amorphous In-Ga-Zn oxide (In:Ga:Zn = 1:4:1), O atom (bonded to 3 Ga at 1.86 to 1.89 Å), defect-free, quenched sample 4
functional: LAK on r²SCAN geometries
remark: such values missed their lab check; a learned potential made the glass
quadrupole coupling C_Q of ¹⁷O: 5.45 MHz

amorphous Ga-Zn oxide (Ga:Zn = 1:1), O atom (bonded to 2 Ga and 1 Zn; to 2 Ga and 2 Zn without the defect; 2.29 Å from the defect) at an O vacancy (charge +2; the missing O was bonded to 2 Ga and 2 Zn; nearest metals Ga at 2.2 Å, Zn at 2.4 Å, Zn at 2.5 Å, Ga at 2.6 Å and Ga at 3.2 Å)
functional: LAK on r²SCAN geometries
remark: such values missed their lab check; a learned potential made the glass
quadrupole coupling C_Q of ¹⁷O: 4.87 MHz

a-InGaZnO (In:Ga:Zn = 4:1:1), O atom (bonded to 3 In and 1 Ga; 2.65 Å from the defect) at interstitial H (charge -1; as H on metal; nearest metals Ga at 1.6 Å, In at 2.0 Å, In at 3.1 Å, In at 3.3 Å and In at 3.4 Å)
functional: HSE06 on r²SCAN geometries
remark: such values missed their lab check; a learned potential made the glass; usually not the lowest form at this charge; includes a lasting rearrangement of the glass
quadrupole coupling C_Q of ¹⁷O: -2.49 MHz

amorphous gallium-zinc oxide (2:1 Ga:Zn), O atom (bonded to 2 Ga and 1 Zn; 2.93 Å from the defect) at interstitial H (charge +1; as a hydroxyl; nearest metals Ga at 2.3 Å, Zn at 2.6 Å, Zn at 2.6 Å, Ga at 3.1 Å and Zn at 3.1 Å)
functional: HSE06 on r²SCAN geometries
remark: such values missed their lab check; a learned potential made the glass
quadrupole coupling C_Q of ¹⁷O: 6.59 MHz